r2SCAN+D3(BJ) gives TaSe2 [R-3m, rhombohedral] a N(E) within ~0.4 eV of EF of 0.470 states/eV per atom. PBEsol gives LiMgIr4Sn4 [P21/m] (2 + 2 superlattice) an enthalpy of formation of -0.3 eV atom⁻¹. DSH gives Sr4SbBiO [I4mm, tetragonal] a calculated energy band gap of 1.7 eV. SevenNet-0 (machine-learned potential) predicts that Ni3HgAlGa [Pmmm, orthorhombic] ((1+1) SL) has a polycrystalline shear modulus in the Voigt-Reuss-Hill approximation of 18.85 GPa, an E_VRH of 53.78 GPa, a ν_VRH of 0.426, a speed of sound (longitudinal, polycrystalline) of 3.864 km s⁻¹, a transverse elastic wave velocity in the polycrystal of 1.386 km s⁻¹ and a Debye characteristic temperature from elastic data of 197.6 K. PBEsol predicts that ScCu2Ag2Sn [P-4m2, tetragonal] ((2+2) SL) has a volume per atom of 17 A^3/atom. PET-MAD-S 1.6 (machine-learned potential) gives YOs2 [Fd-3m, cubic] a bulk elastic modulus of 173 GPa. r2SCAN gives Mg2Ag2AsP [P4/nmm, tetragonal] ((2+2) SL) a volume per atom of 18 A^3/atom. PBEsol predicts that Ba2La4FeCo [R3m] (2 + 2 superlattice) has a volume per atom of 34 A^3/atom. PBEsol predicts that MgMnMo2O8 [P-1, triclinic] ((2+2) SL) (remark: not the ground state) has a calculated energy band gap of 0.5 eV. TM predicts that AgRhCo [Pmm2] has a net magnetization of 0.9 Bohr magnetons per atom. r2SCAN-L gives Zr2TeSe [P21/c, monoclinic] ((2+2) SL) a N(E) within ~0.4 eV of EF of 0.454 states/eV per atom. PBEsol gives Sr2Cu2AlGaN2 [P21/m, monoclinic] ((2+2) SL) a N(E) within ~0.4 eV of EF of 0.285 states/eV per atom.